The Na_C defect in 3C-SiC in F4̄3m, No. 216 (relaxed off-site Na configuration, +3 charge state) was studied in PBEsol (remark: from a small supercell, whose images affect the defect strongly; rough, as a distortion around the defect is nearly unstable), where its Na–Si bond-stretching force constant k (3 closest Si among the neighbours of Na and of its original site) equals 7.5 eV/Å², its Na–C bond-stretching force constant k (2 closest C among the neighbours of Na and of its original site) equals 1.9 eV/Å², its stretching constant k(Na–C) for the 3rd nearest C among atoms neighboring Na or its starting site equals 1.7 eV/Å² and its stretching constant k(Na–Si) for the 4th nearest Si among atoms neighboring Na or its starting site equals 1.8 eV/Å².